Computed values

tetragonal Sr-Au-Zn-Sn compound SrAuZn2Sn (I4mm), neutral V_Au center, vs. pure elements, 25 atoms/cell by HSE06 hybrid DFT (remark: doubtful: it includes the strain energy of another functional's geometry) → defect formation energy 1.25 eV
monoclinic Hg2Be3Se3Te2 (Cm) by M06-2X → median energy of the optical transitions 8.127 eV
hexagonal Rh-Zn-Al compound RhZn2Al6 (P-62m) by MACE-MPA-0 (machine-learned potential) → lowest optical phonon at the zone centre (negative if imaginary) 77.49 cm⁻¹
Ca2La3Ir2 (C2/m), (110) surface, 3.7 Å film by TASK → density of states within about 0.2 eV of the Fermi level 0.744 states/eV per atom